We ran r2SCAN+rVV10 on wurtz-stannite Ag₂CdS₄Sn (at a temperature of 300 K) and found that its lattice thermal conductivity along the a axis within a single 100 nm grain is 0.72 W/m-K, its b-axis κph within one 100 nm crystallite is 0.36 W/m-K and its lattice thermal conductivity κL of an individual 100 nm crystallite along the c axis is 0.55 W/m-K.

When KAuO2 (space group Pmmm) (at 600 K) is calculated with r²SCAN, the lattice thermal conductivity along the a axis within a single 100 nm grain is 11 W/m-K, the b-axis κph within one 100 nm crystallite is 0.90 W/m-K and the lattice thermal conductivity κL of an individual 100 nm crystallite along the c axis is 1.1 W/m-K.

We ran r2SCAN+U on Ag2FeAlO4 (space group P-3m1) (at 600 K) and found that its lattice thermal conductivity along the a axis within a single 100 nm grain is 9.0 W/m-K, its b-axis κph within one 100 nm crystallite is 9.0 W/m-K and its lattice thermal conductivity κL of an individual 100 nm crystallite along the c axis is 7.1 W/m-K.

When Ca2GeB2O7 (space group P-421m) (at 300 K) is calculated with r²SCAN, the lattice thermal conductivity along the a axis within a single 100 nm grain is 4.9 W/m-K, the b-axis κph within one 100 nm crystallite is 4.9 W/m-K and the lattice thermal conductivity κL of an individual 100 nm crystallite along the c axis is 4.0 W/m-K.

We ran r2SCAN+rVV10 on trigonal Mn₃Si₂Te₆ (space group P3̄1c, No. 163) (at a temperature of 300 K) and found that its lattice thermal conductivity along the a axis within a single 100 nm grain is 1.2 W/m-K, its b-axis κph within one 100 nm crystallite is 1.2 W/m-K and its lattice thermal conductivity κL of an individual 100 nm crystallite along the c axis is 0.78 W/m-K.

When calcite-type AlBO₃ (at a temperature of 300 K) is calculated with r²SCAN, the lattice thermal conductivity along the a axis within a single 100 nm grain is 30 W/m-K, the b-axis κph within one 100 nm crystallite is 30 W/m-K and the lattice thermal conductivity κL of an individual 100 nm crystallite along the c axis is 27 W/m-K.

We ran r²SCAN on monoclinic Ca₃Ga₂N₄ (space group C2/m, No. 12) (at a temperature of 300 K) and found that its lattice thermal conductivity along the a axis within a single 100 nm grain is 4.8 W/m-K, its b-axis κph within one 100 nm crystallite is 8.2 W/m-K and its lattice thermal conductivity κL of an individual 100 nm crystallite along the c axis is 4.7 W/m-K.

We ran r2SCAN+rVV10 on Zn2In2S5 (space group P63mc) (at 300 K) and found that its lattice thermal conductivity along the a axis within a single 100 nm grain is 3.0 W/m-K, its b-axis κph within one 100 nm crystallite is 3.0 W/m-K and its lattice thermal conductivity κL of an individual 100 nm crystallite along the c axis is 0.76 W/m-K.

When GaSiAsS (space group P3m1) (at 300 K) is calculated with r2SCAN+rVV10, the lattice thermal conductivity along the a axis within a single 100 nm grain is 19 W/m-K, the b-axis κph within one 100 nm crystallite is 19 W/m-K and the lattice thermal conductivity κL of an individual 100 nm crystallite along the c axis is 1.0 W/m-K.

We ran r²SCAN on orthorhombic B₅IMg₈N₁₀ (space group Imma, No. 74) (at a temperature of 300 K) and found that its lattice thermal conductivity along the a axis within a single 100 nm grain is 6.3 W/m-K, its b-axis κph within one 100 nm crystallite is 4.9 W/m-K and its lattice thermal conductivity κL of an individual 100 nm crystallite along the c axis is 5.5 W/m-K.

We ran r2SCAN+U on triclinic MoO₆SiV₂ (space group P1, No. 1) (at a temperature of 300 K) and found that its lattice thermal conductivity along the a axis within a single 100 nm grain is 7.1 W/m-K, its b-axis κph within one 100 nm crystallite is 7.2 W/m-K and its lattice thermal conductivity κL of an individual 100 nm crystallite along the c axis is 8.1 W/m-K.

When trigonal AsO₆SbSr (space group P312, No. 149) (at a temperature of 300 K) is calculated with r²SCAN, the lattice thermal conductivity along the a axis within a single 100 nm grain is 8.0 W/m-K, the b-axis κph within one 100 nm crystallite is 8.0 W/m-K and the lattice thermal conductivity κL of an individual 100 nm crystallite along the c axis is 3.4 W/m-K.